DFT results

When an O atom (neighbours Ga at 1.88 Å (which has 4 O), Zn at 1.96 Å (4 O), In at 2.11 Å (5 O), In at 2.19 Å (5 O); 3.05 Å from the defect) at an O vacancy holding one H (charge +1; as H on metal; the missing O was bonded to 1 In, 1 Ga and 1 Zn; nearest metals Zn at 1.9 Å, Ga at 2.0 Å, In at 2.2 Å, Ga at 2.6 Å and Ga at 2.9 Å) in a-InGaZnO<sub>4</sub> is calculated with HSE06 ΔSCF on r2SCAN geometries (remark: not checked against measurements; a learned potential made the glass; without the cell's charged background, about 0.2 eV higher per unit of positive charge), the O 1s BE shift vs. mean O BE of the defect-free film is 0.01 eV.